r2SCAN meta-GGA predicts that rhombohedral In1 N1 Zr2 (R-3m) has a mean atomic volume of 17 Å3/atom. HISS predicts that PbGe5 (P-4m2) has a mean atomic volume of 25 Å3/atom. HSE06 hybrid DFT predicts that tetragonal C1 Lu4 N1 O2 (I4/mmm) has a calculated energy band gap of 0.0 eV. MACE-MPA-0 (machine-learned potential) gives monoclinic As1 In1 Na2 Te4 (P2/m) an arithmetic mean of the Voigt and Reuss shear moduli of 14.45 GPa, a Hill-averaged Young's modulus of 36.84 GPa, a Hill-averaged Poisson ratio of 0.275, a longitudinal wave velocity of the polycrystalline aggregate of 2.995 km/s, a speed of sound (shear waves, polycrystal) of 1.669 km/s and a θD from elastic constants of 178.4 K. DFT (PBEsol) predicts that orthorhombic B2 N1 P1 (Pmc21) has an E_form of -0.5 eV atom⁻¹. r2SCAN+D3(BJ) gives monoclinic ordered Ga2Te2.5Se0.5 (Cm) (remark: doubtful) an effective mass of electrons of 0.26 m_e. r2SCAN meta-GGA gives Mg2AgInSe4 (I-42m) (+1.5% biaxial strain in the (100) plane, other dimensions held) a mean nearest-neighbour (NN) spacing of 2.617 Å, a smallest first-neighbour distance of silver of 2.696 Å and a first-shell Ag bond distance (max.) of 2.696 Å. r2SCAN meta-GGA predicts that Pb2CGe (P3m1) (remark: without LO-TO splitting) has a highest Γ-point phonon frequency of 474 1/cm.